formula & space group & case & functional & result \\
\hline
O1-NiO2 & P-3m1 & - & GW (G0W0 from r2SCAN) & theoretical largest energy gap near the Fermi level 2.051 eV; theoretical gap between the highest occupied and lowest unoccupied levels 2.051 eV \\
Sc2AsSb & R-3m & (11-20) surface, 5.9 Å film & PET-OMat-S (machine-learned potential) & surface energy per unit area 1.17 J/m^2 \\